Within PBE+SOC, HfSiC2 (P6_3mc, no. 186) (+1% biaxial strain in the (10-10) plane) is found to have a volume of 13.5 Å³/atom.
AuNaTe4 (P2/c, no. 13) was studied in r²SCAN, where its volume equals 33.5 Å³/atom.